alpha-cristobalite SiO$_2$ (101) surface, single silanol coverage 4.9 /nm², reaction O-WF5* + AlMe3 → O-WMeF4* + AlMe2F (ligand swap with a co-reactant; following O-H* + WF6 → O-WF5* + HF; the grafted W is bonded to one O of the surface), 1.63 nm² cell
functional: transition-state theory on HSE06-D3(BJ)//r2SCAN+rVV10 with a ωB97M-V cluster correction
remark: not checked against measurements; a higher saddle may lie on the way; a lower path may exist
log k (base 10, s⁻¹) referenced to the adsorbed state, T = 400 °C: 3.8

Ge(001)-(2×1) with all other surface sites capped by H, reaction P(SiH3)3(g) → P(SiH3)2* + SiH3* (dissociative adsorption) at the two atoms of one dimer (bare Ge and bare Ge), 2.56 nm² cell
functional: transition-state theory on r2SCAN+rVV10
remark: this method missed its lab check on barriers
log k (base 10, s⁻¹) referenced to the adsorbed state, T = 300 °C: 8.1
log k (base 10, s⁻¹) referenced to the adsorbed state, T = 400 °C: 8.7
log k (base 10, s⁻¹) referenced to the adsorbed state, T = 500 °C: 9.2

β-Si$_3$N$_4$(0001) surface with 6.0 NH$_2$ groups and 6.0 NH groups per nm², etch step (*N)2(*NH)Sn(NH2) + HCl(g) → (*N)2(*NH)SnCl + NH3(g) (HCl replacing NH2; Sn in place of the reacting Si atom), 1.50 nm² cell
functional: transition-state theory on r2SCAN+rVV10
remark: this method missed its lab check on barriers; a higher saddle may lie on the way; the saddle covers only a later part of the step
log (base 10) of the forward rate constant in 1/s at 25 °C, with the barrier measured from the start of the path: 9.3
log (base 10) of the forward rate constant in 1/s at 250 °C, with the barrier measured from the start of the path: 11.0
log (base 10) of the forward rate constant in 1/s at 600 °C, with the barrier measured from the start of the path: 11.9

mono-Cl-terminated Si(100)-(2×1) (one Cl bonded to each dimer atom), etch step (*O)2(*SiCl)SiCl + Cl(g) → (*O)2SiCl2 + *SiCl• (Cl• breaking the Si-Si dimer bond; O inserted in two of its back bonds), 1.18 nm² cell
functional: transition-state theory on HSE06-D3(BJ)//r2SCAN+rVV10
remark: this method missed its lab check on barriers; a lower path may exist; its electronic state is in doubt; semilocal DFT tends to lower or remove radicals' barriers
common logarithm of the elementary-step rate constant in s⁻¹ at 25 °C, referenced to the adsorbed state: 3.7
common logarithm of the elementary-step rate constant in s⁻¹ at 250 °C, referenced to the adsorbed state: 7.5